At the r2SCAN+rVV10 level, Ge1 I1 La1 (P-3m1) shows an electronic DOS at the Fermi energy of 0.36 per eV per atom.
According to r²SCAN, MoNi8Ir2 (P-1) has an electronic DOS at the Fermi energy of 1.01 per eV per atom.
According to r²SCAN, Ir4 Si2 Zr1 (Pnma) has an electronic DOS at the Fermi energy of 0.47 per eV per atom.
According to r²SCAN, Sn1 Ti1 Zn1 (Cmmm) has an electronic DOS at the Fermi energy of 0.51 per eV per atom.
At the r²SCAN level, PdPt12Zn3 (P4/mmm) shows an electronic DOS at the Fermi energy of 0.79 per eV per atom.
At the r²SCAN level, Hf6 In1 Sb2 (P-62m) shows an electronic DOS at the Fermi energy of 0.30 per eV per atom.
At the r²SCAN level, Ca3Au3Al (C2/m) shows an electronic DOS at the Fermi energy of 0.54 per eV per atom.
According to r²SCAN, As1 Ni1 O1 Si1 (P4/nmm) has an electronic DOS at the Fermi energy of 0.49 per eV per atom.
At the r²SCAN level, Ba3Pt2ScO9 (P-3m1) shows an electronic DOS at the Fermi energy of 0.56 per eV per atom.
According to r²SCAN, BaCu3In2 (Cmcm) has an electronic DOS at the Fermi energy of 0.44 per eV per atom.
At the r²SCAN level, B2 Ca1 La1 Pd8 (P6/mmm) shows an electronic DOS at the Fermi energy of 0.22 per eV per atom.
According to r2SCAN+rVV10, Pa1 Rb3 Te6 U2 (C2/m) has an electronic DOS at the Fermi energy of 0.29 per eV per atom.
At the r²SCAN level, Al5 Nb2 Zr1 (I4/mmm) shows an electronic DOS at the Fermi energy of 0.39 per eV per atom.
According to r²SCAN, Cu2 Ir7 La1 Y2 (R-3m) has an electronic DOS at the Fermi energy of 0.60 per eV per atom.
At the r²SCAN level, C1 Re2 Si1 Tb1 (Cmcm) shows an electronic DOS at the Fermi energy of 0.43 per eV per atom.
According to r²SCAN, Co1 Ir6 V1 (P4/mmm) has an electronic DOS at the Fermi energy of 0.78 per eV per atom.